Simulation summary

- tetragonal AgCs2I (P4/mmm): SevenNet-l3i5 (machine-learned potential) formation enthalpy -0.74 eV per atom
- monoclinic Br6CsLi4Rb (C2/m): PBEsol+D3(BJ) formation enthalpy -1.96 eV per atom
- rhombohedral SSe2Sn5Te2 (R3m): r2SCAN meta-GGA formation enthalpy -0.34 eV per atom
- orthorhombic GeSi7Sn2 (Imm2): HSE06 hybrid DFT (remark: doubtful: it includes the strain energy of another functional's geometry) formation enthalpy 0.10 eV per atom
- tetragonal GaLaY2 (P4/mmm): DFT-LDA formation enthalpy -0.32 eV per atom
- orthorhombic MoSi8TaW2 (Pmmm): r²SCAN+D3(BJ) formation enthalpy -0.43 eV per atom
- rhombohedral AuGaSSe (R3m): r²SCAN+D4 formation enthalpy -0.15 eV per atom
- AgAlGeSe2S2 (C2): WC formation enthalpy -0.52 eV per atom
- tetragonal Mo2Ru4SiTi5 (I4/mmm): DFT (PBEsol) formation enthalpy -0.57 eV per atom
- WIr2Rh (Cmcm): PET-OMat-S (machine-learned potential) formation enthalpy -0.36 eV per atom
- CsInH4 (F-43m): r2SCAN meta-GGA formation enthalpy -0.12 eV per atom
- tetragonal Ba2FO3Sc (P4/nmm): SevenNet-l3i5+D3(BJ) (machine-learned potential) formation enthalpy -3.35 eV per atom
- orthorhombic MoNbPtRu (Pmmm): DFT (PBEsol) formation enthalpy -0.33 eV per atom
- Lu3S4 (C2/m): r2SCAN meta-GGA formation enthalpy -2.32 eV per atom
- orthorhombic silicon carbide (I212121): HSE06 hybrid DFT (remark: doubtful: it includes the strain energy of another functional's geometry) formation enthalpy 0.62 eV per atom; vs expt.: SiC (phase not stated): formation enthalpy -15 kcal/mol (298 K)
- RuCoNiAl3 (P4mm): rMS-RPBEl formation enthalpy -0.68 eV per atom
- orthorhombic AlAsBiGa (Pmc21): TPSS (remark: doubtful: it includes the strain energy of another functional's geometry) formation enthalpy -0.09 eV per atom
- hexagonal Cu2Li3Zr3 (P-62m): PET-OMAD-S (machine-learned potential) formation enthalpy 0.09 eV per atom
- tetragonal GaZr5 (P4/mmm): MACE-MPA-0 (machine-learned potential) formation enthalpy -0.16 eV per atom
- cubic GaNiSn (F-43m): SCAN (remark: doubtful: it includes the strain energy of another functional's geometry) formation enthalpy -0.29 eV per atom
- monoclinic BaO8Sr (C2): OFR2 formation enthalpy -1.15 eV per atom
- tetragonal hafnium germanate (I-4m2): r2SCAN meta-GGA formation enthalpy -2.68 eV per atom
- rhombohedral AsBi3Se3Te3 (R3m): rVV10 formation enthalpy -0.24 eV per atom
- tetragonal AlRh4TiZn2 (P4/mmm): DFT (PBEsol) formation enthalpy -0.80 eV per atom